Crystal  Symmetry  Method  Remark  Maximum zone-center phonon frequency (no LO-TO splitting) [cm-1]
Pt3Au  No. 221  MACE-MPA-0 (machine-learned potential)  without LO-TO splitting  163